LDA run on ZnCa in Pnma, No. 62 finished: calculated VBM–CBM gap = 0.00 eV
LDA run on cesium lead bromide in I4/mcm, No. 140 finished: calculated VBM–CBM gap = 1.52 eV
LDA run on Al4Co3Pt in P4/mmm, No. 123, +1.5% uniaxial deformation along [110] finished: V/N = 11.8 Å3/atom
r2SCAN run on MnCa2SbO6 in C2/m, No. 12, [001], [010] shear strain component = +1.2% (remark: not the ground state) finished: mh* (harmonic average over directions) = 1.419 m_0, maximum spin magnetic moment on a single atom = 3.425 Bohr magnetons, energy relative to the unstrained structure = 0.437 meV atom⁻¹, shear stress = 0.990 GPa